Simulation summary

Compound; Space group; Method; ΔH_f [eV per atom]; lab value
rhombohedral CaV6Tc4O24; R-3, no. 148; HSE06; -2.2; -
rock-salt CoO; Fm-3m; r²SCAN+U; -1.2; formation enthalpy -239.3 kJ/mol (cubic, 298 K)
monoclinic Cu2TiO4; C2/m, no. 12; r²SCAN+U; -1.7; -
monoclinic Ho2Mn2Fe2Si2BC; C2/m, no. 12; r2SCAN; -0.5; -
orthorhombic ZnPt3O4; Cmmm, no. 65; r2SCAN; -0.7; -
InGaSb4; Cm; r²SCAN+rVV10; -0.1; -
monoclinic Fe5N; P2/m, no. 10; r2SCAN; -0.1; -
tetragonal Ru2FeAl; P4/mmm, no. 123; r2SCAN; -0.4; -
Bi2ZrO5; P1; r²SCAN+rVV10; -2.2; -
orthorhombic magnesium tetraborate; Iba2, no. 45; r²SCAN+rVV10; -2.7; -
trigonal Li8Nb8WMo9B54; P31m, no. 157; r2SCAN; -0.6; -
tetragonal Mn2BeAs2; P4_2/nmc, no. 137; r2SCAN; -0.3; -
orthorhombic Cs6CdGe8; Fmm2, no. 42; HSE06; -0.2; -
rhombohedral Zr3Ti2Mn3; R3m, no. 160; r2SCAN; -0.1; -
rutile titanium dioxide; -; r2SCAN; -3.3; formation enthalpy -912 kJ/mol (rutile, 298 K)
orthorhombic TaCO4; Cmmm, no. 65; r²SCAN+rVV10; -2.2; -
triclinic Cu2Al2O5; P-1, no. 2; r2SCAN; -2.1; -
orthorhombic Rh2SbTe6; Pmn2_1, no. 31; r²SCAN+rVV10; -0.3; -
monoclinic Nb2Mn4Ga3C3; C2/m, no. 12; r2SCAN; -0.3; -
monoclinic CdFe2Te4; P2_1, no. 4; r2SCAN; -0.2; -
orthorhombic TbTiTaN4; Pnma, no. 62; r2SCAN; -1.7; -
rhombohedral Na3Mg3Hf7TaN14; R3, no. 146; PBEsol; -1.4; -
rhombohedral Li3GeS2; R-3m, no. 166; r2SCAN; -1.2; -
monoclinic Li2SnS3; C2/c, no. 15; r²SCANh; -1.1; -